Simulation summary

[scalar-relativistic r2SCAN] isolated neutral Be–Ar diatomic system, putative electronic ground state: highest occupied molecular orbital energy at a separation of 0.07 Å = -3.03 eV, highest occupied molecular orbital energy at a separation of 0.1 Å = -3.19 eV, highest occupied molecular orbital energy at a separation of 0.125 Å = -3.07 eV, highest occupied molecular orbital energy at a separation of 0.15 Å = -3.02 eV, highest occupied molecular orbital energy at a separation of 0.2 Å = -2.95 eV, highest occupied molecular orbital energy at a separation of 0.25 Å = -2.88 eV
[PBEsol + Boltzmann transport with a constant mean free path] KAu4Sn6 [Fddd, No. 70], r²SCAN geometry, a < b < c setting (remark: the same calculation in r2SCAN missed its lab check; so anisotropic that a polycrystal's value can lie far from the mean): ordinary Hall coefficient for B ∥ a and ω_cτ ≪ 1 at 295 K (R_H < 0 for electrons) = 7.72 ×10⁻¹⁰ m³/C, ordinary low-field Hall coefficient R_H for B ∥ b at 295 K (negative for electrons) = 3.17 ×10⁻¹⁰ m³/C, initial slope dρ_H/dB of the ordinary Hall resistivity at 295 K for B ∥ c (negative if electron-like) = 5.67 ×10⁻¹⁰ m³/C, direction-averaged ordinary low-field Hall coefficient R_H at 295 K (negative for electrons) = 5.52 ×10⁻¹⁰ m³/C
[DFT-r2SCAN] amorphous InGaZnO4 (cooled at 3 K/ps), O atom (bonded to 1 In, 1 Ga and 1 Zn; 2.85 Å from the defect) at an O vacancy holding one H (charge +1; as H on metal; the missing O was bonded to 1 In, 1 Ga and 1 Zn; nearest metals In at 1.7 Å, Ga at 2.1 Å, Zn at 2.2 Å, Zn at 2.8 Å and Ga at 3.0 Å) (remark: such values missed their lab check; a learned potential made the glass): ¹⁷O quadrupolar coupling constant C_Q = 3.17 MHz, EFG asymmetry parameter η = 0.56
[B3LYP-D4/C-PCM] cleavage of the Si–H bond in Si(SiH3)F2-H (Si cluster model) by aqueous HF2⁻, explicit solvation by 3 further H2O, 1 mol dm⁻³ etchant, by an associative mechanism (remark: this method missed its lab check): Gibbs free energy at 25 °C of the upper point relative to the lower point (points taken from the ωB97M-V barrier) = 45.6 kJ/mol
[DFT-r2SCAN] Si(111), with one H on each top Si atom, then modified (H replaced by Cl: 0.9 per nm²), recoil ejection of Cl from the surface, kick along the outward normal to the Cl atom, which has 1 Cl-Si bond to the surface and is outermost, 1.15 nm² cell at 0 K (remark: Bader's method divides the host's own bonds unreliably): mean Bader charge ⟨q_Si⟩ of its bonding partners before the recoil = 0.46 e
[r2SCAN+rVV10] clean (110) surface of tungsten, C atom (in C5MoO5; bonded to O and Mo; one of 3 alike) of reacted Mo(CO)6 (split into C5MoO5 (on W) and CO (on W)), adsorbate coverage of 0.88 per nm² (remark: other products may be lower): C-O bond distance = 1.14 angstrom, C-Mo bond distance = 2.06 angstrom, vertical offset Δz from the highest non-H atom of the pre-adsorption surface = 3.0 angstrom
[PBE0-D3(BJ)/SMD//B3LYP-D4] the aqueous cleavage of the Si-O bond of Si(OH)-O at a corner of the prism Si6O9, on the edge between its two triangles, whose other corners bear H (a cluster model of SiO2) by water, 3 further explicit waters, in pure water, associative path (remark: this method missed its lab check): Δ‡G at 25 °C (greatest increase from the reactants or any preceding local minimum) = 94.1 kJ/mol, log10(k_Eyring/s⁻¹) per bond at 25 °C in pure water = -3.7
[ωB97M-V//r2SCAN+rVV10] amorphous HfO2 with 6.7 OH/nm², reaction O-H* + Hf(MeCp)2Me(OMe) → O-Hf(MeCp)2(OMe)* + CH4 (Hf(MeCp)2Me(OMe) = methoxo(methyl)bis(methylcyclopentadienyl)hafnium) at a full inhibitor layer of butylphosphonic acid (bound by BuPO3H2 + OH* → PC4H10O3* + H2O; 3.3 per nm²), surface cell area 1.19 nm² (remark: not checked against measurements; a spectator ligand has slipped on or left its metal; an unconfirmed saddle; one patch of a glass that a learned potential made): E_TS − E(separated reactants) = 1.67 eV, E_a from the adsorbed state = 2.73 eV, transition-state destabilization by the inhibitor (positive if raised), inhibited minus uninhibited surface at their respective best sites = 2.16 eV
[optB88-vdW//rev-vdW-DF2] decomposition of adsorbed CHCHCHCCHCH to adsorbed CHCHCHC and adsorbed C2H2 on the Ru(10-11) surface (remark: the same calculation in rev-vdW-DF2 missed its lab check): E_TS − E_IS, with the adsorbed reactant as initial state = 0.72 eV
[LAK on r2SCAN geometries] amorphous In-Zn oxide (In:Zn = 1:1), O atom (bonded to 4 In at 2.14 to 2.60 Å), defect-free, quenched sample 1 (remark: such values missed their lab check; a learned potential made the glass): ¹⁷O quadrupolar coupling constant C_Q = -2.35 MHz
[transition-state theory on ωB97M-V//r2SCAN+rVV10 with a CCSD(T) cluster correction] β-Si3N4(0001) bearing 6.0 NH2 groups and 6.0 NH groups per nm², reaction N-SiHCl2* + NH3 → N-SiHCl(NH2)* + HCl (co-reactant's ligand exchange; following N-H* + SiHCl3 → N-SiHCl2* + HCl; the grafted Si is bonded to one NH of the surface), 1.50 nm² supercell (remark: r2SCAN+rVV10 missed its lab check on barriers; the products lie above the transition state): log10 k (s⁻¹) for barrier crossing from the adsorbed state, 300 °C = 10.9
[HISS] hydrogen interstitial (H_i) in amorphous In-Ga oxide with In:Ga = 2:1, 180-atom model no. 4, E_F = E_CBM, chemical potential from ½H2 (remark: a learned potential made the glass; the activation energy is too high, to judge by measurements): E_form,min + E_mig (long-range), charge +1 = 0.41 eV
[r2SCAN+rVV10] clean Ge(001)-(2×1) surface, reaction SiH3CH3(g) → SiH2CH3* + H* (dissociative adsorption; SiH2CH3 goes to the Sn atom and H to the Ge atom) at neighbouring atoms of two dimers in one row (bare Ge and bare Sn), 2.56 nm² supercell: d(Si–Sn) at the TS (bond formed) = 3.00 angstrom, d(H–Ge) at the TS (bond formed) = 1.76 angstrom, TS bond length of the Si–H bond that is cleaved = 1.76 angstrom, lower bound on ν‡ (imaginary mode, absolute value) = 340 cm^-1
[ωB97M-V//ωB97X-D3(BJ)] gas-phase dissociation MoCp2(OMe)⁻ → MoCp2 + OCH3⁻ (remark: not checked against measurements): dissociation energy at 0 K = 1.96 eV
[rev-vdW-DF2//r2SCAN+rVV10] (2×1) oxygen-covered Mo(110) surface (½ ML in threefold sites), reaction Ru(dmbd)(CO)3 → Ru(dmbd)(CO)2* + CO* (Ru(dmbd)(CO)3 = tricarbonyl(2,3-dimethylbutadiene)ruthenium), surface cell area 1.12 nm² (remark: not checked against measurements; the product is barely a minimum): reaction energy to the adsorbed products, relative to the separated reactants = -1.77 eV
[binary-encounter-Bethe (BEB) theory on Hartree-Fock orbitals with an ωB97M-V threshold] gaseous In(NH2)3, name: triamidoindium (remark: not checked against measurements): total electron ionization (EI) cross-section maximum = 12.0 Å², energy of the electron-impact ionisation cross-section maximum = 80 eV
[DFT-r2SCAN] Al [Fm-3m, No. 225], interstitial N atom (N(i)), p(NH3) = p(H2) = 1 bar, assuming no compound formation (remark: this method missed its lab check on heats of solution; beyond the dilute limit, so only a formal value): log₁₀ solubility of N (N/host atomic ratio) at 100 °C = 3.5, log₁₀ solubility of N (N/host atomic ratio) at 400 °C = 2.6, log₁₀ solubility of N (N/host atomic ratio) at 800 °C = 2.3
[r2SCAN ΔSCF on r2SCAN+rVV10 geometries] clean Si-Co-Si trilayer-terminated CoSi2(111), C atom (in CH3; bonded to 3 H, and to Si of the surface; one of 2 alike) of reacted AlMe3 (split into CH3Al (on Co and Si) and 2 × CH3 (on Si)), adsorbate coverage of 0.91 per nm² (remark: not checked against measurements; other products may be lower): C 1s core-electron binding energy shift (ΔCEBE) relative to C attached to 3 H and Al in an isolated Al(CH3)3 molecule, once the adsorbate-free surface's work function is added = -0.83 eV, initial-state part of the C 1s shift (relative to C bonded to 3 H and Al in gaseous AlMe3, after adding the adsorbate-free surface's work function) = 1.72 eV, final-state (screening) part of the C 1s shift (relative to C bonded to 3 H and Al in gaseous AlMe3, after adding the adsorbate-free surface's work function) = -2.55 eV
[HSE06 on r2SCAN geometries] amorphous mixed oxide of indium, gallium and zinc in the atomic proportions 1:2:1, O atom (bonded to 2 In and 2 Zn; 3.79 Å from the defect) at interstitial H (charge -1; as a hydroxyl; nearest metals In at 2.5 Å, In at 2.6 Å, In at 2.6 Å, Ga at 2.9 Å and In at 3.0 Å) (remark: such values missed their lab check; a learned potential made the glass; it may ionize in a larger cell; metals trap two of the electrons, and in HSE06 such forms are almost never as stable as charge +1; includes a lasting rearrangement of the glass): ¹⁷O quadrupolar coupling constant C_Q = -2.40 MHz
[transition-state theory on HSE06-D3(BJ)//r2SCAN+rVV10] native oxide of Co metal (wurtzite CoO(0001) model, 5.7 bridging OH groups per nm²), reaction RuCp2 → C10H9Ru* + H* (by C-H scission, and then H2O leaves to the gas, taking the surface's OH with it; RuCp2 = bis(cyclopentadienyl)ruthenium), 10 Pa gas pressure, 1.40 nm² cell (remark: r2SCAN+rVV10 missed its lab check on sticking probabilities; a higher saddle may lie on the way; an unconfirmed saddle; an upper limit; from a constrained structure, not a true saddle): base-10 logarithm of the per-site net rate in s⁻¹ at 150 °C, assuming no competing reactions = -3.1, base-10 logarithm of the per-site net rate in s⁻¹ at 250 °C, assuming no competing reactions = -1.8, base-10 logarithm of the per-site net rate in s⁻¹ at 350 °C, assuming no competing reactions = -1.0, base-10 logarithm of the per-site net rate in s⁻¹ at 450 °C, assuming no competing reactions = -0.4
[one-shot HSE06 on r2SCAN+rVV10 orbitals and geometries] a free-standing (101) film of 6 cation layers cut from tetragonal (P42/nmc) ZrO2, indexed on a 3.6 × 3.6 × 5.2 Å cell, bare, doped with 1 Ge for Zr per 45 Å² cell, dopants in the outermost cation layer (remark: the same calculation in r2SCAN+rVV10 missed its lab check): segregation energy from the film's middle (negative if favorable) = 0.011 eV per Ge
[PBE0-D3(BJ)//ωB97X-D3(BJ)] the gas-phase dissociative ionization e⁻ + AlH(NH2)2 → Al(NH2)2⁺ + H + 2 e⁻ (remark: not checked against measurements): thermochemical reaction threshold ΔE(0 K) = 10.23 eV
[r2SCAN with HSE06 band edges + a polaron self-interaction correction] tetragonal PbTiO3, F replacing O (F(O)), 1b site, CN = 1 (Ti), d_avg = 1.76 Å (remark: such peaks were too low in GaN; this method missed its lab check on levels): emission peak energy for radiative hole capture in charge state 0 = 1.75 eV
[RPBE] fcc Rh(111) / L10 TiAl(101) junction, lower crystal first, 13:6 ratio of surface cells, max. strain 1%, 16° between close-packed directions of adjacent crystals (remark: the same calculation in r2SCAN missed its lab check; an idealized interface): work of adhesion between bottom Rh and top TiAl = 4.06 J/m²
[r2SCAN+rVV10] free-standing (110) slab of polar orthorhombic (Pca21) ZrO2 with 8 cation layers, polar axis [001], HF-covered surfaces (1 HF/37 Å² each) (remark: not checked against measurements): vertical distance from cation layer 1 to cation layer 2, counted from the surface and averaged over the upper and lower faces = 1.477 angstrom, vertical distance from cation layer 2 to cation layer 3, counted from the surface and averaged over the upper and lower faces = 2.119 angstrom, vertical distance from cation layer 3 to cation layer 4, counted from the surface and averaged over the upper and lower faces = 1.572 angstrom, vertical distance from cation layer 4 to cation layer 5, counted from the surface and averaged over the upper and lower faces = 2.072 angstrom
[LAK + Boltzmann transport with a constant relaxation time] Ni4Au2Si7 [C2/m, No. 12], r2SCAN-optimized geometry with lattice parameters b < c < a (remark: the same calculation in r2SCAN missed its lab check on Hall coefficients for a constant mean free path; so anisotropic that a polycrystal's value can lie far from the mean): direction-averaged ordinary low-field Hall coefficient R_H at 295 K (negative for electrons) = 8.17 ×10⁻¹⁰ m³/C
[r2SCAN+rVV10] initially clean α-Al2O3(0001) surface with 7.3 O atoms per nm² each replaced by 2 Cl, reaction O(surface) + 2 HCl(g) → 2 Cl(surface) + H2O(g), 1.37 nm² supercell (remark: not checked against measurements; a rebuilt layer, which a real surface needn't reach): average ΔE of reaction over the coverage range from zero to the present coverage = -0.51 eV, average ΔE of reaction over the coverage range from 5.1 per nm² to the present coverage = 0.39 eV
[r2SCAN+rVV10//rev-vdW-DF2] Si–N bond scission in SiN* to give Si* and N* on Co/Si-terminated CoSi(100) (remark: not checked against measurements; the energy of spin polarization is rev-vdW-DF2's; the slab's lower magnetic state isn't used): reaction energy for separately adsorbed reactants and products = 0.45 eV
[r2SCAN-D4//ωB97X-D3(BJ)] gas-phase formation of a rearranged OAc⁺ ion via e⁻ + Ru(OAc)3 → Ru(OAc)2 + OAc⁺ + 2e⁻ (remark: not checked against measurements): thermochemical reaction threshold ΔE(0 K) = 11.30 eV
[r2SCAN ΔSCF] amorphous ternary oxide containing indium and gallium in a mole ratio of 1 to 1, metal atom (of those within 4 Å) whose 1s level changes most at an O vacancy (charge +2) (remark: not checked against measurements; a learned potential made the glass; without the cell's charged background, about 0.2 eV higher per unit of positive charge; some sites include a lasting rearrangement of the glass): Ga 2p binding energy minus its mean value in the defect-free film (averaged over 6 Ga sites) = -0.03 eV, minimum Ga 2p core-level shift (CLS) across 6 Ga sites, referenced to the mean Ga binding energy in the defect-free film = -0.69 eV, Ga 2p chemical shift with respect to the average Ga 2p binding energy in the defect-free film, highest of 6 sites where that atom is gallium = 0.56 eV, In 3d binding energy minus its mean value in the defect-free film (averaged over 10 In sites) = 0.21 eV, minimum In 3d core-level shift (CLS) across 10 In sites, referenced to the mean In binding energy in the defect-free film = -0.64 eV, In 3d chemical shift with respect to the average In 3d binding energy in the defect-free film, highest of 10 sites where that atom is indium = 0.88 eV
[DFT-r2SCAN] MnP-type NiSi [Pnma, No. 62], interstitial N atom (N(i)), lowest-energy state along the hop path (remark: a rival form or path lies close; not checked against measurements): trace of the relaxation volume tensor = 8.7 Å³
[r2SCAN+rVV10] h-BN-like GaN with 50% Sc substitution on the cation sublattice, layers constrained to be planar, wz (0001) in-plane lattice, ε_∥ = +1%, 1 SQS, Ga24Sc24N48: effective coordination number of gallium = 3.5, mean bond length at Ga sites = 1.935 angstrom, effective coordination number of scandium = 4.4, mean bond length at Sc sites = 2.093 angstrom, effective coordination number of nitrogen = 3.8, mean bond length at N sites = 2.008 angstrom